Simulation summary

At the HSE level, NbCo3 [Fm-3m] (on the lattice of NbCu3) shows a density of states within about 0.2 eV of the Fermi level of 0.744 states/eV per atom, a spin polarisation near the Fermi level of -17.21 % and a largest spin moment on one atom of 2.252 μB.
At the HSE06+D3(BJ) level, MoS8Sn2W [P3m1, trigonal] (uniaxially strained by -1% along [1-100]) shows a calculated smallest direct gap of 1.254 eV.